According to rev-vdW-DF2, D03 Fe$_{3}$Ga has a spin moment of Fe of 2.42 μB. Experiment gives Fe3Ga (Fm-3m) an ordered moment of 1.5 μB (for Fe, 298 K, site A).

At the r2SCAN0 level, monoclinic Bi$_{3}$FeMo$_{2}$O$_{12}$ shows a spin moment of Fe of 3.96 μB.

At the optB86b-vdW level, rhombohedral LuFe$_{2}$O$_{4}$ [No. 166] shows a spin moment of Fe of 3.34 μB.

According to vdW-DF2, cubic Fe$_{2}$MnGa [No. 225] has a spin moment of Fe of 0.16 μB and a spin moment of Mn of 2.29 μB.